DFT results

evGW0@r2SCAN gives Zn2SrRb2Se3S (Cm, monoclinic) a calculated band gap of 3.32 eV.
PET-MAD-S 1.6 (machine-learned potential) predicts that SnAg2Ba2 (C2/c, monoclinic) has a formation energy of -0.51 eV/atom.
HISS predicts that PtTe (P42/mmc) (remark: doubtful) has a calculated band gap of 0.39 eV. Experiment gives PtTe (orthorhombic) a band gap of 0 eV (a metal, no gap).
PBEsol gives an In substitutional on Sn in SnCuRhMg (F-43m, cubic) (7.69% In-doped) a density of states within about 0.4 eV of the Fermi level of 0.416 states/eV per atom.
optPBE-vdW predicts that a neutral H interstitial defect in Sr7Ba2 (P-31m, trigonal) (in the barium-rich limit, using a cell of 27 atoms) (remark: doubtful: it includes the strain energy of another functional's geometry) has a formation energy of -0.91 eV.
r2SCAN+D3(BJ) gives an Ag substitutional on Cu (7-fold site) in Zn2Cu7Sc3 (R-3m, rhombohedral) (14.3% Ag-doped) a density of states within about 0.4 eV of the Fermi level of 0.632 states/eV per atom.
PBEsol gives a (11-20) slab of CaHSBr (P63mc, hexagonal) (4.3 Å thick) a calculated band gap of 4.29 eV.
vdW-DF3-opt2 predicts that a (100) slab of TiSrN2 (P4/nmm, tetragonal) (17.3 Å thick) has an ionization potential of 3.76 eV.